DFT results

Rb2SI4 in I4/mmm / DFT-PBEsol (remark: doubtful) / harmonic average of the effective mass of holes over crystal directions 0.703 m_0
Cd3SbCl3 in #6 / DFT-PBEsol / harmonic average of the effective mass of holes over crystal directions 0.210 m_0 / G_Hill 5.38 GPa / Young's modulus (Voigt–Reuss–Hill average) 14.00 GPa / Poisson's ratio from the Hill-averaged bulk and shear moduli 0.301 / polycrystalline longitudinal sound velocity 2.151 km/s